According to r2SCAN+rVV10, antipolar o-ZrO2 (Pbca) with 6.25% of cation sites occupied by Ga and 6.25% by Nb (relaxed lattice parameters and positions (zero stress), one Zr28Ga2Nb2O64 SQS, no configurational averaging) has an effective coordination number around O of 3.4 and a mean bond length at O sites of 2.130 Å.
According to r2SCAN+rVV10 with HSE06 band edges, Nb on In's site in zinc-blende InAs (space group F-43m) (remark: spin-orbit coupling matters here, and is left out; less sure for a partly filled d or f shell; a charge may not be stable; this method missed its lab check) has a (2+/+) defect level above the top of the valence band of 0.15 eV and a (2+/+) defect level below the bottom of the conduction band of 0.27 eV.
At the r2SCAN+rVV10 level, initially bare rutile SnO2(110), after replacing 0.8 O per nm² by 2 Cl each (1.29 nm² cell) (remark: sensitive to the slab's thickness) shows a mean Bader charge of added Cl bonded to 1 Sn of -0.58 e and a mean Cl-Sn bond length for added Cl bonded to 1 Sn of 2.349 Å.
At the LAK with a full core hole on r2SCAN geometries level, an O atom (neighbours Ga at 1.85 Å (which has 4 O), Ga at 1.85 Å (4 O), Ga at 1.93 Å (5 O)) in amorphous Ga2O3 (defect-free, quenched sample 3, 1 eV broadening, energy scale calibrated to ZnO's measured peak) (remark: such values missed their lab check; a learned potential made the glass) shows an O K-edge absorption onset at a cross section of 0.25 Mb of 533.27 eV, a centre of gravity of the oxygen K-edge X-ray absorption spectrum over 528–548 eV of 538.95 eV, a location of the 1st of 4 maxima in the O K-edge absorption cross-section of 534.9 eV, an O K-edge NEXAFS peak energy (2nd peak out of 4) of 537.3 eV, an O K-edge XAS peak energy E_peak (3rd of 4) of 539.0 eV and an O K-edge XANES peak energy (peak 4 of 4) of 543.6 eV.
At the HSE06 ΔSCF on r2SCAN+rVV10 geometries level, a Ru atom (bonded to 10 C, and to Al of the surface) of intact adsorbed RuCp2 on bare, unpassivated (0001) surface of the α polymorph of Al2O3 (areal coverage of 0.73 per square nanometer) (remark: not checked against measurements; less sure for a transition metal in a compound) shows a core-level Ru 3d5/2 binding-energy shift (relative to Ru bonded to 10 C in gaseous RuCp2) of 0.51 eV.
According to rev-vdW-DF2, the reaction Al(CH3CH(CH3)O)(N(CH3)2)* → Al(N(CH3)2)* + CH3CH(CH3)O* on Al-terminated Al3Ti(110) (remark: this method puts whole depositions too far uphill) has an energy of reaction with all species adsorbed separately of 0.66 eV.
At the LAK with a full core hole on r2SCAN geometries level, an O atom (neighbours Zn at 1.90 Å (which has 4 O), In at 2.23 Å (6 O), In at 2.31 Å (5 O), In at 2.32 Å (6 O)) in amorphous In-Zn oxide (In:Zn = 1:1) (defect-free, quenched sample 4, 1 eV broadening, energy scale calibrated to ZnO's measured peak) (remark: not checked against measurements; a learned potential made the glass) shows an O K-edge absorption cross section at the 1st of 3 peaks of 0.94 Mb, a σ_peak (O K-edge, 2nd of 3 peaks) of 0.62 Mb and a maximum cross-section of the 3rd of 3 peaks in the O K-edge absorption spectrum of 0.60 Mb.
According to DFT-PBEsol, monoclinic (P21/c) HfO2 with Ce on 6.25% of the cation sites (clamped to the polar phase's (001) plane at -3% biaxial strain, in its own lowest orientation, one quasi-random Hf30Ce2O64 cell) (remark: not checked against measurements) has an energy difference from the polar Pca2_1 film, E − E_film(Pca2_1) of -34.0 meV per formula unit.
According to PBEsol ΔSCF on r2SCAN+rVV10 geometries, a Ru atom (in C5H5Ru; bonded to 5 C, and to 4 Mo of the surface) of the adsorbed product of the step RuCp2 → Ru(C5H5)* + C5H5* on bare Mo(110) slab (areal coverage of 0.89 per square nanometer) (remark: not checked against measurements; the product may have lower forms; less sure for a transition metal in a compound) has a core-level Ru 3d5/2 binding-energy shift (relative to Ru bonded to 10 C in gaseous RuCp2, after adding the adsorbate-free surface's work function) of -1.42 eV.
According to RPBE//rev-vdW-DF2, the reaction Al(CH3CH(CH2)CH3)2* → Al(CH3CH(CH2)CH3)* + CH3CH(CH2)CH3* on Al-terminated RuAl(100) (remark: this method puts whole depositions too far uphill) has an energy of reaction with all species adsorbed separately of 0.12 eV.
At the r2SCAN+rVV10 level, magnesium-doped tetragonal Hf0.5Zr0.5O2 (space group P42/nmc) with Mg on 3.12% of its cation sites and compensating vacancies on 1.56% of its O sites (epitaxially strained to the (001) plane of the polar phase at +1% biaxial strain, in its own lowest-energy orientation, single Zr16Hf15MgO63 SQS) (remark: this method missed its lab check; the tetragonal cell is distorted, and is tetragonal only on average) shows an ε_r^S (static, mean) of 41.0, a clamped out-of-plane static dielectric constant with the c axis lying in the film plane of 52.1, a lowest principal clamped static permittivity ε^S of 19.3, an intermediate principal low-frequency dielectric constant at constant strain, ionic plus electronic of 48.0 and a highest principal static k value at fixed strain of 55.6.
At the DD-r2SCAN level, Co on C's site in C (space group Fd-3m) (in its lowest form at each charge) shows a principal value of the isotropic elastic dipole tensor, P, for q = +1 and E_F = E_VBM (positive = expansive) of 21.1 eV.
According to r2SCAN on r2SCAN+rVV10 geometries, an O atom (bonded to C; one of 3 alike) of gaseous tricarbonyl(2,3-dimethylbutadiene)ruthenium (Ru(dmbd)(CO)3) (single molecule in vacuum) has an atoms-in-molecules (AIM) charge on O in the ground state of -1.16 e and a Bader charge on core-ionised O, counting the hole's positive charge of -0.68 e.
At the HSE06 ΔSCF on r2SCAN+rVV10 geometries level, a Si atom (in C3H9Si; bonded to 3 C, and to N of the surface) of the adsorbed product of the step N-H* + SiMe3(NMe2) → N-SiMe3* + HNMe2 on NH2/NH-terminated β-Si3N4(10-10) with 4.5 NH2 nm⁻² and 4.5 NH nm⁻² (areal coverage of 0.76 per square nanometer) (remark: not checked against measurements; the product may have lower forms) shows a Si 2p3/2 CLS (reference: Si bonded to N and 3 C in SiMe3(NMe2) vapor) of -0.80 eV.
According to optB88-vdW//r2SCAN+rVV10, an inhibitor layer of 1,3-diisopropylimidazol-2-ylidene (bound by IiPr → C9H15N2* + ½ H2) on bare Ru(0001) (1.57 nm² cell) (remark: r2SCAN+rVV10 missed its lab check on layers' densities and losses) has a reaction energy per added molecule from 0 to 0.6 per nm² of -2.32 eV, a reaction energy per added molecule from 0.6 to 1.3 per nm² of -1.94 eV and a reaction energy per added molecule from 1.3 to 1.9 per nm² of -1.10 eV.
According to RPBE//rev-vdW-DF2, Cu(acac)2 adsorbed on Al-terminated θ-CuAl2(001) precovered with 5.5 C2H5 per nm² (1.83 nm² cell, acac: acetylacetonate) (remark: the same calculation in rev-vdW-DF2 missed its lab check on clean surfaces; the surface itself rearranges; it may split as it lands; a bond is so stretched that an adsorbate may be little more than its pieces; it binds differently on the clean surface) has a ΔΔE_ads vs. clean surface (positive = weaker binding) of 2.57 eV.
According to ωB97M-V/C-PCM//B3LYP-D4 with no outer waters, the aqueous complexation reaction [Ni(H2O)6]2+ + C2H3N3 = [Ni(C2H3N3)(H2O)5]2+ + H2O (ligand, in any protonation state: 1,2,3-triazole) (remark: the same calculation in ωB97M-V/SMD missed its lab check; a structure keeps a stray imaginary mode) has a log K for binding at 25 °C of 3.2.
According to r2SCAN+rVV10, a free-standing (001) film of 6 cation layers cut from monoclinic (P21/c) Hf0.5Zr0.5O2 (Hf and Zr in alternate planes, with 2 × (O replaced by 2 F) on each face per 27 Å² cell) (remark: not checked against measurements) has a CN_eff (cation layer 1 from the surface, two-face average) of 6.55, a CN_eff (cation layer 2 from the surface, two-face average) of 6.8 and a CN_eff (cation layer 3 from the surface, two-face average) of 6.8.
According to DD-r2SCAN, an O vacancy complexed with a N-for-O substitution (V(O)–N(O)) in cubic yttrium sesquioxide (space group Ia-3, no. 206) (lowest-energy structure taken separately for each charge) (remark: its two charges lie on unlike sites or axes; not checked against measurements) has a (+/0) defect level above the top of the valence band of 4.15 eV, a dε(+1/0)/dP, referenced to the VBM of -3 meV/GPa and a pressure derivative of the (+1/0) level depth below the conduction-band minimum of 32 meV/GPa.
According to ωB97M-V//r2SCAN+rVV10, the reaction O-H* + Hf(NMe2)4 → O-Hf(NMe2)3* + HNMe2 (Hf(NMe2)4 = tetrakis(dimethylamido)hafnium) at a full inhibitor layer of methanesulfonic acid (bound by MeSO3H + OH* → CH3SO3* + H2O; 4.2 per nm²), less one molecule per cell, on amorphous HfO2 with 6.7 OH/nm² (surface cell area 1.19 nm²) (remark: not checked against measurements; an unconfirmed saddle; one patch of a glass that a learned potential made; the reference layer relaxed to a lower form) has an E_TS relative to the separated reactants of -0.83 eV, an E_a from the adsorbed state of 0.17 eV and a change in transition-state energy on inhibition, inhibited minus uninhibited, most favourable site on each surface of 1.29 eV.
According to r2SCAN on r2SCAN+rVV10 geometries, one CO molecule in a-SiOC (9 at.% C, H-free, Si42C10O64 supercell) (single-cell bottleneck in a ring containing 9 silicon and 9 oxygen atoms, center-to-nearest-atom distance 2.43 Å in the pristine glass, closest approach 2.55 Å between C and O) (remark: not checked against measurements; the glass is a bond-switching model; for the intact gas, which may also react with the glass) has an E_a for permeation (highest transition state on the easiest route through the glass vs. the free gas) of 0.46 eV and an E_TS − E_min for diffusion (TS: highest point of the easiest path through the glass, min: lowest-energy site) of 0.57 eV.
At the DFT-r2SCAN level, a Ga atom (with a share of the trapped electrons; neighbours O at 1.90, 1.90, 2.02 and 2.18 Å; nearest metal In at 2.65 Å; 1.71 Å from the defect) at an O vacancy holding one H (charge -1; as H on metal; the missing O was bonded to 1 In and 2 Ga; nearest metals In at 1.5 Å, Ga at 1.7 Å, Ga at 2.7 Å, Ga at 3.5 Å and In at 3.7 Å) in amorphous In-Ga oxide (In:Ga = 1:1) (remark: not checked against measurements; a learned potential made the glass; metals trap two of the electrons, and in HSE06 such forms are almost never as stable as charge +1; without the cell's charged background, about 0.2 eV higher per unit of positive charge; with the core hole its sign may differ) shows a ΔE_B(Ga 1s, initial state) with respect to the pristine-film Ga average of 0.14 eV and a ΔE_B(Ga 1s, initial state) with respect to the same site in the defect-free cell of 0.20 eV.
According to rev-vdW-DF2, an ordered monolayer of the phosphonic acid C6H7O3P (R-PO(OH)2 → RPO3H* + H*, R = phenyl, H* on a surface anion) on bare monoclinic WO3(001) substrate (1.84 molecules per square nanometre, with 1 in the computational cell) (remark: protons moved, so the layer isn't quite the equation's product) has an avg. no. of bonds to substrate of 1 per molecule and a molecule–substrate bond length d(O–W) of 2.12 Å.
According to ωB97X-D3(BJ), gaseous WFCl⁺ (quartet, cation of: chlorofluorotungsten) has a ZPE correction of 0.085 eV.